{"compound": "amorphous InGaZnO4 (a-InGaZnO4)", "system": "O atom (neighbours Ga at 1.80 Å (which has 4 O), Zn at 1.91 Å (4 O), In at 2.18 Å (5 O)), quenched sample no. 1, free of defects", "method": "r2SCAN", "remark": "not checked against measurements; a learned potential made the glass", "initial-state O 1s core-level binding energy shift relative to the O average in the defect-free film [eV]": 0.00}
{"compound": "amorphous phase of In-Ga-Zn-O with 3:2:1 cation stoichiometry", "system": "O atom (bonded to 2 In and 1 Ga; 2.91 Å from the defect) at an O vacancy holding one H (charge +1; as H on metal; the missing O was bonded to 2 In, 1 Ga and 1 Zn; nearest metals Ga at 1.9 Å, Zn at 2.5 Å, In at 2.7 Å, In at 3.1 Å and In at 3.6 Å)", "method": "r2SCAN", "remark": "not checked against measurements; a learned potential made the glass; without the cell's charged background, about 0.2 eV higher per unit of positive charge; with the core hole its sign may differ", "initial-state O 1s core-level binding energy shift relative to the O average in the defect-free film [eV]": 0.33, "O 1s binding energy shift in the initial-state approximation, relative to the same atom without the defect [eV]": -0.02}